Computed values

Within r2SCAN, TaNb$_{5}$P$_{6}$ (Amm2, #38) is found to have a distance from Nb to its farthest first-shell neighbor of 2.544 angstrom.
Nb$_{15}$Co (Cmmm, #65) (ε_[010] = +1.6%, uniaxial) was studied in r2SCAN, where its distance from Nb to its farthest first-shell neighbor equals 3.345 angstrom and its strain averaged over the two transverse directions equals -0.613 %.
NbW$_{2}$Mo$_{8}$ (C2/m, #12) ((010) plane strained biaxially by -0.8%) was studied in r2SCAN, where its distance from Nb to its farthest first-shell neighbor equals 2.760 angstrom and its ε$_{⊥}$ (normal to the (010) plane) equals 0.516 %.
Nb$_{3}$Mo$_{13}$ (Amm2, #38) ((001) plane strained biaxially by -2.4%) was studied in r2SCAN, where its distance from Nb to its farthest first-shell neighbor equals 2.785 angstrom and its ε$_{⊥}$ (normal to the (001) plane) equals 2.320 %.
Within r2SCAN+D3(BJ), PtNb$_{2}$S$_{6}$ (C2/m, #12) ((001) plane strained biaxially by +1.2%) is found to have a distance from Nb to its farthest first-shell neighbor of 2.603 angstrom and an ε$_{⊥}$ (normal to the (001) plane) of -0.314 %.
Within r2SCAN+rVV10, NbMoTe$_{4}$ (Amm2, #38) is found to have a distance from Nb to its farthest first-shell neighbor of 2.798 angstrom.
Within r2SCAN+D3(BJ), Nb$_{2}$WMoSe$_{8}$ (Pmm2, #25) (ε_[100] = +2.25%, uniaxial) is found to have a distance from Nb to its farthest first-shell neighbor of 2.590 angstrom and a strain averaged over the two transverse directions of -0.471 %.
Sc2TaNbO8 (Pnc2) was studied in r2SCAN, where its distance from Nb to its farthest first-shell neighbor equals 2.148 angstrom.
wolframite-type indium niobate (ε_[010] = +1%, uniaxial) was studied in r2SCAN, where its distance from Nb to its farthest first-shell neighbor equals 2.160 angstrom and its strain averaged over the two transverse directions equals -0.311 %.